DFT results

Q: What does LDA give for ZrTiS4 (P2/m) (+1.5% biaxial strain in the (100) plane)?
A: The volume is 19.5 Å³/atom.

Q: What does HSE06 give for Cd2Hg3ZnTe6 (Cm) (at 4 GPa)?
A: The theoretical band gap is 0.91 eV.

Q: What does HSE06 give for RuTi3Al4 intermetallic (P4/mmm, tetragonal) (using the RuCu3Al4 cell parameters)?
A: The theoretical band gap is 0.00 eV.

Q: What does SevenNet-l3i5 (machine-learned potential) give for Hg7Se6Te (R3m, rhombohedral) (remark: without LO-TO splitting)?
A: The top optical phonon is 165 cm-1.